When Sr2Pt8P [Amm2] is calculated with r²SCAN, the ρλ product along the least favorable axis is 36.6 ×10⁻¹⁶ Ω m².